First-principles data

Crystal & Space group & Theory & Result \\
\hline
GaCo2Ge2 & C2/c & r2SCAN & number of electrons in occupied 3d states per Co atom 8.0; Co 3d-band center vs. EF (occupied states) -2.08 eV; number of electrons in occupied 4s states per Ga atom 1.2; Ga 4s-band center vs. EF (occupied states) -6.50 eV; number of electrons in occupied 4p states per Ga atom 2.0; Ga 4p-band center vs. EF (occupied states) -4.46 eV \\
Al4Au3Sr2Si & P-4m2 & r2SCAN & average volume of strontium atoms by Bader partitioning 18.5 Å3; average volume of gold atoms by Bader partitioning 34.9 Å3; average volume of aluminum atoms by Bader partitioning 10.1 Å3; average volume of silicon atoms by Bader partitioning 27.2 Å3 \\
TiTa3 & Fm-3m & r2SCAN & average volume per atom 18 Å^3/atom \\
potassium tetrafluorochlorate (KClF4) & I4/mcm & HSE06 & calculated Eg^dir 5.56 eV; calculated fundamental gap including spin–orbit effects 5.51 eV \\
ScBaS2F & P4/mmm & r2SCAN & elastic shear modulus 48.2 GPa; Young's modulus E 119 GPa; Poisson ratio 0.24; crystal density 4.07 g/cm3; bulk modulus −V(∂P/∂V) 75.8 GPa; universal elastic anisotropy (AU) 0.14 \\
Ba3CoPu2O9 & P-3m1 & r2SCAN+U & E_f -3.0 eV atom⁻¹ \\
ordered SrGa1.5Al2.5 & P-4m2 & r2SCAN & mean interband ε″ (800–2500 nm) 21 \\
Zn4CuPt2 & P21/c & r2SCAN & electronic density of states at the Fermi level N(EF) 0.25 per eV per atom \\
RaPuO4 & Pbcm & r2SCAN+U & energy above hull (E_hull) 0.0 meV per atom; crystal density 8.92 g/cm3 \\
Mg2CdSeS2 & Cmc21 & r2SCAN with spin–orbit coupling & r²SCAN energy gap with spin-orbit interaction 2.93 eV \\
K3Ca2WO6 & C2/m & r2SCAN+U & average volume per atom 15 Å^3/atom \\
NiMn4Zr5 & P4/mmm & r2SCAN & average volume of zirconium atoms by Bader partitioning 17.3 Å3; average volume of manganese atoms by Bader partitioning 19.7 Å3; average volume of nickel atoms by Bader partitioning 18.2 Å3 \\